Calculated properties

harmonic transition-state theory on rev-vdW-DF2 run on N2H4* dissociation to 2 NH2* on Ru(0001) (remark: this method missed its lab check on barriers) finished: log10 of the forward rate constant in s⁻¹ (200 °C) = 10.5, log10 of the forward rate constant in s⁻¹ (300 °C) = 11.0, log10 of the forward rate constant in s⁻¹ (400 °C) = 11.3, log10 of the backward rate constant in s⁻¹ (300 °C, per site at unit coverages) = -4.2, log10 of the reaction probability per collision from the gas (300 °C) = 0.0